DFT results

1. cubic SiO2(100) slab [Fd-3m], top layer a half layer of O, then Si: DFT-r2SCAN ESS − EV (filled surface states) 0.50 eV, unoccupied surface-state position below the conduction band edge 0.92 eV, direction-averaged surface stress (tensile positive) -0.2 N/m